compound; space group; system; theory; theoretical band gap Eg [eV]
tetragonal Ba2TaSnO6; P4/mmm; +1.5% uniaxial strain parallel to [110]; WC; 0.00